Compound & Symmetry & Case & Method & Result \\
\hline
NbSn$_{3}$Se$_{8}$ & P-6m2 & on the lattice of NbMo3Se8 & PBE+D3(BJ) & avg. NN distance r$_{NN}$ 2.734 Å; average nearest-neighbor distance at the 6-coordinate Sn site 2.802 Å \\
Mo$_{3}$SnTe$_{8}$ & Pmm2 & +6.75% shear strain between [100] and [001] & rev-vdW-DF2 & avg. NN distance r$_{NN}$ 2.763 Å; min. Mo–1NN distance 2.705 Å; longest center-to-vertex distance in the Mo coordination polyhedron 2.880 Å \\
Mg$_{2}$TiGeO$_{6}$ & R3 & +1% uniaxial strain along [0001], other dimensions held & LDA & avg. NN distance r$_{NN}$ 1.893 Å; min. Mg–1NN distance 2.022 Å; longest center-to-vertex distance in the Mg coordination polyhedron 2.156 Å \\
ordered HgSe$_{0.4}$Te$_{0.6}$ & R3m & +3% biaxial strain in the (001) plane, other dimensions held & PBE & avg. NN distance r$_{NN}$ 2.821 Å; min. Te–1NN distance 2.893 Å; longest center-to-vertex distance in the Te coordination polyhedron 2.913 Å \\